Calculations on a free-standing (0001) film of 6 cation layers cut from wurtzite (P63mc) GaN (2×2 cell, with 4 × (OH⁻ added on the positive face and H⁺ added on the negative face) per 35 Å² cell) with r2SCAN+rVV10 (remark: not checked against measurements; the relaxation didn't fully converge; unsure, as the film's gap is nearly or fully closed in r2SCAN+rVV10; includes the effect of the field from its faces' net charge) yield a slab energy in excess of the bulk crystal and free H$_2$O at 0 K, divided by the total area of both surfaces of 0.209 J/m2, a total energy referenced to the bulk P63mc wurtzite crystal and isolated H$_2$O molecules (T = 0 K) of 38.3 meV per cation and a total-energy change per pair of compensating surface charges, relative to the bare film, with H$_2$O consumed (negative if favored) of -3.615 eV.

Calculations on the hydrogen–scandium complex ($\mathrm{H_{i}}$–$\mathrm{Sc_{Hf}}$) in monoclinic HfO$_2$ in P2$_1$/c (charge -1, spin 1/2, about C1 symmetry, nucleus: Sc with 7 O at 2.10 to 2.23 Å and 1 H at 2.38 Å, part of the defect, 4.14 Å from the atom with the most spin) with r2SCAN on HSE06 geometries (remark: transition-metal guests' couplings missed their lab check; this charge is never the stable one) yield an a$_{iso}$(⁴⁵Sc) of -0.78 MHz and an anisotropic hyperfine constant b of ⁴⁵Sc (A∥ = a + 2b) of -0.95 MHz.

With r2SCAN+rVV10//rev-vdW-DF2, we obtain for the reaction MoCp(CO)2(NO)* → MoCp(CO)2* + NO* on Mo(110) precovered with 9.1 CO per nm² (1.75 nm² cell) (remark: the same calculation in rev-vdW-DF2 missed its lab check on clean surfaces' barriers; the barrier may be too high, as the path starts above the reactants' lowest state; the saddle has no imaginary mode on a rigid slab; a lower path, on which other bonds change too, may exist; any barrier to entering the layer is left out) a TS energy vs. gas-phase reactant of -3.82 eV.

With hybrid DFT (HSE06), we obtain for the O-site F dopant in amorphous InGaZnO (In/Ga/Zn = 1/1/2) (remark: a learned potential made the glass; not checked against measurements) a standard deviation over sites of the Fermi level, counted upwards from the conduction band minimum, at which the ion takes two electrons and parts into a neutral O vacancy and a distant ion (charge +1) of 0.22 eV.

With LAK on r2SCAN geometries, we obtain for an O atom (bonded to 2 Ga and 1 Zn; 3.85 Å from the defect) at an O vacancy with one H 2.1 Å away (charge -1; as H on metal; the missing O was bonded to 3 Ga; the metals nearest to the vacant site are Ga at 1.5 Å, Ga at 1.6 Å, Ga at 2.1 Å, Ga at 3.2 Å and Zn at 3.3 Å) in amorphous Ga-Zn mixed oxide with a molar Ga-to-Zn ratio of 5:1 (remark: such values missed their lab check; a learned potential made the glass; metals trap two of the electrons) a C_Q(¹⁷O) of -5.22 MHz.

Calculations on the ligand-exchange equilibrium [As(C$_2$H$_4$NO$_2$)(OH)$_2$] + C$_2$H$_5$NO$_2$ ⇌ [As(C$_2$H$_4$NO$_2$)$_2$(OH)] + H$_2$O in water (ligand, in any protonation state: glycinate) with LC-ωPBE-D3(BJ)/SMD//B3LYP-D4 with no outer waters (remark: not checked against measurements, and ωB97M-V/SMD's mean absolute error on binding constants is 9.3 log units) yield a log10(K$_{eq}$) at T = 25 °C of -4.1.

Calculations on the polar orthorhombic Pca21 phase of HfO$_2$ with selenium on 1.56% of the anion sites (stress-free, Hf32O63Se cell, uniform polarization reversal with the polar and spacer layers swapping roles) with DFT (r2SCAN) (remark: the same calculation in r2SCAN+rVV10 missed its lab check; real films switch at far lower fields) yield a forward-switching intrinsic E$_c$, from the steepest gradient of the energy–polarization path of 15.5 MV/cm and an intrinsic switching field from the maximum slope of the energy path, backward of 16.6 MV/cm.

Calculations on CH$_3$C(CH)CH$_3$ on (110)-oriented tetragonal MoSi$_2$ with a mixed Mo/Si terminating layer with rev-vdW-DF2 yield a Bader net charge Q$_{ads}$ of -1.56 e, an adsorbate-induced work function change, one adsorbate per 1.25 nm² of -0.26 eV and a highest harmonic vibrational frequency of the adsorbate of 2980 cm-1.

With r2SCAN on HSE06 geometries, we obtain for Ga on Al's site next to Zr on Al's site in wurtzite AlN in P63mc (charge 0, spin 1/2, about Cs symmetry, nucleus: Al with 4 N at 1.85 to 1.90 Å, 3.21 Å from the atom with the most spin, mean of 2 alike) (remark: the isotropic part lacks core polarization) a ²⁷Al Fermi contact coupling A$_{iso}$ of 21.8 MHz and a ²⁷Al anisotropic hyperfine constant b (A∥ = a + 2b) of 1.45 MHz.

Calculations on the F-for-O substitution in amorphous Ga-Zn oxide with 2 Ga to every 1 Zn (at an O site originally bonded to Ga at 1.80 Å, Ga at 1.84 Å, Zn at 2.13 Å) with hybrid DFT (HSE06) (remark: a learned potential made the glass; not checked against measurements; one site in one model) yield a Fermi level, counted upwards from the conduction band minimum, at which the ion takes two electrons and parts into a neutral O vacancy and a distant ion (charge +1) of -0.11 eV.

Calculations on the gas-phase protolysis NiCp2 + PH3 → Ni(PH2)Cp + CpH with ωB97M-V//ωB97X-D3(BJ) (remark: this method missed its lab check on transition metals' reaction enthalpies) yield an enthalpy of reaction at 298 K of 119.0 kJ mol⁻¹, a free enthalpy of reaction Δ$_r$G at 100 °C and 1 bar of 97.3 kJ mol⁻¹, a free enthalpy of reaction Δ$_r$G at 200 °C and 1 bar of 91.5 kJ mol⁻¹, a free enthalpy of reaction Δ$_r$G at 300 °C and 1 bar of 85.9 kJ mol⁻¹ and a free enthalpy of reaction Δ$_r$G at 400 °C and 1 bar of 80.2 kJ mol⁻¹.

Calculations on the etch step F(g) → F (on its neighbour Si), with the surface's Si-Si parted (the first reaction of F• near the Si-Si chain bond of (*Si)(*SiF)2SiF) on mono-F-terminated Si(110), one F per top-layer Si (1.25 nm² cell) with RPBE//r2SCAN+rVV10 (remark: not checked against measurements) yield a reaction energy from the separated reactants to the product of -3.20 eV.